First-principles data

PbSr3Te4 (No. 123), neutral strontium-on-lead antisite, pure-element reservoirs, 32-atom supercell by r2SCAN+rVV10 -> defect formation energy -3.1 eV
Rb2CaCl2I2 (I4/mmm), neutral Cl vacancy, 35-atom cell, from the pure elements by LDA (remark: doubtful: it includes the strain energy of another functional's geometry) -> defect formation energy 4.9 eV